LAK on r²SCAN geometries gives a Zn atom (bonded to 4 O; 3.60 Å from the defect) at an O vacancy (charge +2; the missing O was bonded to 4 Zn; nearest metals Zn at 2.1 Å, Zn at 2.6 Å, Zn at 2.7 Å, Zn at 2.8 Å and Zn at 3.4 Å) in amorphous Ga-Zn oxide (Ga:Zn = 1:5) (remark: such values missed their lab check; a learned potential made the glass) a C_Q (e²qQ/h) of ⁶⁷Zn of 8.6 MHz. LAK on r²SCAN geometries predicts that a Zn atom (bonded to 5 O at 1.96 to 2.21 Å) in a-GaZnO (Ga:Zn = 1:1) (quenched sample no. 8, free of defects) (remark: such values missed their lab check; a learned potential made the glass) has a C_Q (e²qQ/h) of ⁶⁷Zn of -24.3 MHz. LAK on r²SCAN geometries gives a Zn atom (bonded to 4 O; 2.83 Å from the defect) at interstitial H (charge -1; as H on metal; nearest metals Ga at 1.6 Å, Zn at 1.7 Å, Zn at 2.8 Å, Ga at 3.1 Å and Zn at 3.4 Å) in amorphous Ga-Zn oxide (Ga:Zn = 1:2) (remark: such values missed their lab check; a learned potential made the glass; usually not the lowest form at this charge; includes a lasting rearrangement of the glass) a C_Q (e²qQ/h) of ⁶⁷Zn of -28.8 MHz. LAK on r²SCAN geometries predicts that a Zn atom (bonded to 4 O at 1.96 to 2.00 Å) in amorphous In-Ga-Zn oxide (In:Ga:Zn = 5:1:3) (defect-free, quenched sample 6) (remark: such values missed their lab check; a learned potential made the glass) has a C_Q (e²qQ/h) of ⁶⁷Zn of 31.6 MHz.